Calculated properties

r²SCAN+rVV10 run on fluorinated bixbyite Y2O3(111) surface (9.3 F/nm²), surface O atom (bonded to 4 Y; 1.9 Å below the surface's top heavy atom; one of 14 alike) (remark: one of several forms of this termination) finished: length of the shortest oxygen–yttrium bond = 2.23 Å, longest O-Y bond distance = 2.33 Å